Within r2SCAN meta-GGA, Zr2Ta3Ir intermetallic (space group P6_3/mmc, #194) is found to have an electric field gradient V_zz at Ir of -7.36 ×10²¹ V/m², a (V_xx − V_yy)/V_zz at the Ir site of 0.00, an absolute value of the nuclear quadrupole coupling constant of iridium of 145 MHz and a position of the highest-frequency peak in the iridium NQR spectrum of 72.6 MHz. ZrCuAu intermetallic (space group I4mm, #107) was studied in r2SCAN meta-GGA, where its electric field gradient V_zz at Au equals -3.77 ×10²¹ V/m², its (V_xx − V_yy)/V_zz at the Au site equals 0.00, its absolute value of the nuclear quadrupole coupling constant of gold equals 49.9 MHz and its position of the highest-frequency peak in the gold NQR spectrum equals 24.9 MHz. ZrNiPtZn intermetallic (space group I-4m2, #119) was studied in r2SCAN meta-GGA, where its electric field gradient V_zz at Pt equals -11.9 ×10²¹ V/m² and its (V_xx − V_yy)/V_zz at the Pt site equals 0.00. Pd9Pt2Zn (space group P4/mmm) was studied in r2SCAN meta-GGA, where its electric field gradient V_zz at Pt equals -1.78 ×10²¹ V/m² and its (V_xx − V_yy)/V_zz at the Pt site equals 0.00. mercury oxide (HgO) (space group I4/mmm, #139) was studied in r2SCAN meta-GGA, where its electric field gradient V_zz at Hg equals 6.10 ×10²¹ V/m², its (V_xx − V_yy)/V_zz at the Hg site equals 0.00, its absolute value of the nuclear quadrupole coupling constant of mercury equals 57.1 MHz and its position of the highest-frequency peak in the mercury NQR spectrum equals 28.5 MHz. Within r2SCAN meta-GGA, Ba2MgGa3 intermetallic (space group Imm2, #44) is found to have an electric field gradient V_zz at Mg of 2.69 ×10²¹ V/m², a (V_xx − V_yy)/V_zz at the Mg site of 0.05, an absolute value of the nuclear quadrupole coupling constant of magnesium of 13.0 MHz and a position of the highest-frequency peak in the magnesium NQR spectrum of 3.89 MHz. Pt3GaB (space group R32) was studied in r2SCAN meta-GGA, where its electric field gradient V_zz at B equals -0.15 ×10²¹ V/m², its absolute value of the nuclear quadrupole coupling constant of boron equals 0.149 MHz and its position of the highest-frequency peak in the boron NQR spectrum equals 0.075 MHz. Within r²SCAN+rVV10, lanthanum iridium selenide (La4Ir2Se) (space group R-3m, #166) is found to have an electric field gradient V_zz at Ir of -3.95 ×10²¹ V/m², a (V_xx − V_yy)/V_zz at the Ir site of 0.00, an absolute value of the nuclear quadrupole coupling constant of iridium of 77.9 MHz and a position of the highest-frequency peak in the iridium NQR spectrum of 38.9 MHz.